Calculated properties

amorphous InGaZnO4 of low density (4.75 g/cm³), Ga atom (neighbours O at 1.82, 1.85 and 1.88 Å; H at 1.62 Å; nearest metal Zn at 2.96 Å; 1.62 Å from the defect) at an O vacancy holding two H (charge +2; as one H on metal and a hydroxyl; the missing O was bonded to 2 In, 1 Ga and 1 Zn; nearest metals Zn at 2.0 Å, Ga at 2.1 Å, In at 2.6 Å, In at 2.7 Å and Ga at 3.3 Å) by HSE06 ΔSCF on r²SCAN geometries (remark: not checked against measurements; a learned potential made the glass; without the cell's charged background, about 0.2 eV higher per unit of positive charge) → core-level Ga 2p binding-energy shift (relative to its element's mean in the defect-free film) 0.23 eV